Y<sub>3</sub>PdIn<sub>2</sub>Al<sub>3</sub> (P-62m)
functional: optPBE-vdW
mean density of states in a window of roughly ±0.2 eV centred on E<sub>F</sub>: 0.319 states/eV per atom

Ta<sub>2</sub>C (R-3m), lattice fixed to that of Zr<sub>2</sub>C
functional: HSEsol
mean density of states in a window of roughly ±0.2 eV centred on E<sub>F</sub>: 0.396 states/eV per atom
⟨v<sub>F</sub>⟩: 3.279 10⁵ m/s

InGeGaTe<sub>3</sub> (I4mm), +1% biaxial strain parallel to (100)
functional: DFT (r2SCAN)
remark: doubtful: the average over energy may be far from the value at the Fermi level itself, and can even change the other way
mean density of states in a window of roughly ±0.2 eV centred on E<sub>F</sub>: 0.336 states/eV per atom

TiTaWPt (F-43m)
functional: DFT (LDA)
mean density of states in a window of roughly ±0.2 eV centred on E<sub>F</sub>: 0.907 states/eV per atom
⟨v<sub>F</sub>⟩: 3.526 10⁵ m/s

VPdSi (P63mc), on the lattice of VCoSi
functional: DFT (r2SCAN)
mean density of states in a window of roughly ±0.2 eV centred on E<sub>F</sub>: 0.946 states/eV per atom

BaInSiF (P4/nmm)
functional: DFT (r2SCAN)
mean density of states in a window of roughly ±0.2 eV centred on E<sub>F</sub>: 0.121 states/eV per atom

Ba<sub>2</sub>CaAl (P4/mmm), lattice fixed to that of Sr<sub>2</sub>CaAl
functional: r2SCAN+SOC
mean density of states in a window of roughly ±0.2 eV centred on E<sub>F</sub>: 0.784 states/eV per atom

Li<sub>5</sub>Ga<sub>4</sub> (P-3m1)
functional: DFT (r2SCAN)
mean density of states in a window of roughly ±0.2 eV centred on E<sub>F</sub>: 0.127 states/eV per atom

TiRu<sub>7</sub> (Fm-3m)
functional: HSEsol
remark: doubtful
mean density of states in a window of roughly ±0.2 eV centred on E<sub>F</sub>: 0.960 states/eV per atom

Ge2Si7C (R3m)
functional: DFT (r2SCAN)
mean density of states in a window of roughly ±0.2 eV centred on E<sub>F</sub>: 0.045 states/eV per atom

YNbSi (P4/nmm)
functional: DFT (r2SCAN)
mean density of states in a window of roughly ±0.2 eV centred on E<sub>F</sub>: 0.989 states/eV per atom
c<sub>11</sub>: 125.9 GPa
c<sub>12</sub>: 135.8 GPa
c<sub>13</sub>: 65.51 GPa
c<sub>33</sub>: 183.3 GPa
c<sub>44</sub>: 66.88 GPa

AgIr<sub>7</sub> (P4/mmm), -1.5% biaxial strain parallel to (110), zero out-of-plane strain
functional: HSE12s+SOC
mean density of states in a window of roughly ±0.2 eV centred on E<sub>F</sub>: 0.651 states/eV per atom
E(ε) − E(0): 14.25 meV/atom
mean in-plane stress (negative in compression): -11.25 GPa

RhNiAg<sub>4</sub> (Pmmm)
functional: N12
mean density of states in a window of roughly ±0.2 eV centred on E<sub>F</sub>: 0.757 states/eV per atom
spin polarisation in the vicinity of the Fermi level: -19.05 %
highest spin magnetic moment among all atomic sites: 0.470 μB

BaTi2P2 (I4/mmm)
functional: AM05
mean density of states in a window of roughly ±0.2 eV centred on E<sub>F</sub>: 0.872 states/eV per atom

Gd<sub>2</sub>MnCo<sub>2</sub> (Immm)
functional: DFT-PBEsol
mean density of states in a window of roughly ±0.2 eV centred on E<sub>F</sub>: 1.077 states/eV per atom
spin polarisation in the vicinity of the Fermi level: 37.17 %
highest spin magnetic moment among all atomic sites: 7.154 μB

SrGa2Bi (P4/mmm)
functional: LAK
mean density of states in a window of roughly ±0.2 eV centred on E<sub>F</sub>: 0.470 states/eV per atom

TiMoZn<sub>4</sub> (F-43m)
functional: revTPSS
mean density of states in a window of roughly ±0.2 eV centred on E<sub>F</sub>: 0.442 states/eV per atom

Mo<sub>2</sub>ReSSe<sub>5</sub> (Cm), -2.4% biaxial strain parallel to (001)
functional: rVV10
mean density of states in a window of roughly ±0.2 eV centred on E<sub>F</sub>: 0.439 states/eV per atom
mean in-plane stress (negative in compression): -3.816 GPa

CdZn4Al2 (C2/m)
functional: DFT (r2SCAN)
remark: doubtful
mean density of states in a window of roughly ±0.2 eV centred on E<sub>F</sub>: 0.307 states/eV per atom

CaCu<sub>2</sub>Al (P6<sub>3</sub>/mmc), lattice fixed to that of BaCu<sub>2</sub>Al
functional: DFT (r2SCAN)
mean density of states in a window of roughly ±0.2 eV centred on E<sub>F</sub>: 0.440 states/eV per atom

Ba3CoO6 (C2/m), on the lattice of Ba3IrO6
functional: optPBE-vdW
mean density of states in a window of roughly ±0.2 eV centred on E<sub>F</sub>: 0.816 states/eV per atom
spin polarisation in the vicinity of the Fermi level: -98.22 %
highest spin magnetic moment among all atomic sites: 1.485 μB

B11 TiAu (P4/nmm)
functional: DFT (LDA)
mean density of states in a window of roughly ±0.2 eV centred on E<sub>F</sub>: 0.511 states/eV per atom
⟨v<sub>F</sub>⟩: 4.322 10⁵ m/s

Ta<sub>2</sub>V<sub>3</sub>Cr (R-3m), lattice fixed to that of Zr<sub>2</sub>V<sub>3</sub>Cr
functional: DFT (r2SCAN)
mean density of states in a window of roughly ±0.2 eV centred on E<sub>F</sub>: 0.718 states/eV per atom

VCu<sub>3</sub> (Pm-3m)
functional: DFT-PBEsol
mean density of states in a window of roughly ±0.2 eV centred on E<sub>F</sub>: 0.666 states/eV per atom
⟨v<sub>F</sub>⟩: 3.539 10⁵ m/s
spin polarisation in the vicinity of the Fermi level: -13.52 %
highest spin magnetic moment among all atomic sites: 2.084 μB